Computed values

According to SCAN+rVV10, Ir₂AgPt₃Ni₂Al₈ in Amm2, No. 38 (remark: doubtful: it includes the strain energy of another functional's geometry) has a ΔH_mix relative to IrPt₂NiAl₄ (I4mm) and IrAg₂NiAl₄ (I4mm) of 20.43 meV per atom.